DFT results

polar orthorhombic HfO2 (Pca21, orthorhombic), hydrogen–titanium complex (H_i–Ti_Hf), charge -2, spin 1/2, about C1 symmetry, nucleus: Hf with 7 O at 2.02 to 2.30 Å, 3.72 Å from the atom with the most spin / hybrid DFT (HSE06) (remark: hardly checked against measurements for such a metal; the electron may be partly the host's own; the isotropic part lacks core polarization) / ¹⁷⁷Hf principal hyperfine coupling constant (smallest in magnitude): 3.66 MHz / intermediate-magnitude principal value of the ¹⁷⁷Hf hyperfine tensor: 3.70 MHz / largest-magnitude principal value of the ¹⁷⁷Hf hyperfine tensor: 4.19 MHz
ordered Hf0.5Zr0.5O2 (Pc, monoclinic), nitrogen–nitrogen complex (N_O–N_O), polar orthorhombic phase, Hf and Zr in alternate (001) planes, charge -1, spin 1/2, on the O site with 2 Hf and 1 Zr at a mean 2.11 Å and the O site with 2 Hf and 2 Zr at a mean 2.19 Å, about C1 symmetry, nucleus: Hf with 1 N at 2.10 Å and 6 O at 2.11 to 2.25 Å, 2.1 Å from the atom with the most spin / hybrid DFT (HSE06) (remark: this charge is never the stable one; the isotropic part lacks core polarization) / ¹⁷⁷Hf principal hyperfine coupling constant (smallest in magnitude): -24.5 MHz / intermediate-magnitude principal value of the ¹⁷⁷Hf hyperfine tensor: -26.4 MHz / largest-magnitude principal value of the ¹⁷⁷Hf hyperfine tensor: -27.0 MHz
AlN, hafnium–gallium complex (Hf_Al–Ga_Al), charge 0, spin 1/2, about C1 symmetry, nucleus: Hf with 5 N at 2.02 to 2.94 Å, part of the defect and with the most spin / hybrid DFT (HSE06) (remark: hardly checked against measurements for such a metal; the orbital term is left out, and may be large; the isotropic part lacks core polarization) / ¹⁷⁷Hf principal hyperfine coupling constant (smallest in magnitude): 101 MHz / intermediate-magnitude principal value of the ¹⁷⁷Hf hyperfine tensor: 103 MHz / largest-magnitude principal value of the ¹⁷⁷Hf hyperfine tensor: 178 MHz
hafnon (HfSiO4), vacancy–yttrium complex (V_O–Y_Hf), charge 0, spin 1/2, about Cs symmetry, nucleus: Hf with 7 O at 2.06 to 2.24 Å, 3.14 Å from the atom with the most spin / hybrid DFT (HSE06) (remark: this charge is never the stable one; the isotropic part lacks core polarization) / ¹⁷⁷Hf principal hyperfine coupling constant (smallest in magnitude): -1.30 MHz / intermediate-magnitude principal value of the ¹⁷⁷Hf hyperfine tensor: -7.06 MHz / largest-magnitude principal value of the ¹⁷⁷Hf hyperfine tensor: -7.31 MHz
theta-Al2O3, hafnium–hafnium complex (Hf_Al–Hf_Al), charge +1, spin 1/2, on the Al site with 6 O at a mean 1.93 Å and the Al site with 6 O at a mean 1.93 Å, about Cs symmetry, nucleus: Hf with 6 O at 2.02 to 2.15 Å, part of the defect and with the most spin, mean of 2 alike / hybrid DFT (HSE06) (remark: hardly checked against measurements for such a metal; the orbital term is left out, and may be large; the isotropic part lacks core polarization) / ¹⁷⁷Hf principal hyperfine coupling constant (smallest in magnitude): -20.8 MHz / intermediate-magnitude principal value of the ¹⁷⁷Hf hyperfine tensor: -39.5 MHz / largest-magnitude principal value of the ¹⁷⁷Hf hyperfine tensor: -62.4 MHz